Within DFT-r2SCAN, C bound to the Al vacancy in AlMo3 (space group Pm-3n, no. 223) (nearest neighbors of C: 6 Mo) (remark: rough, from a coarse k-mesh) is found to have a defect relaxation volume of -5.0 Å^3.
a-In-Sn-O (In:Sn = 1:1) containing an H_i defect (per-site values, averaged) was studied in HISS (remark: a learned potential made the glass; not checked against measurements; leaves out levels buried in the valence band, so may be too shallow; some of its traps are shallow in r2SCAN, and may ionise in a larger cell), where its KS defect level (filled) relative to CBM, q = -1, hydroxyl configuration beside two trapped electrons equals -1.11 eV.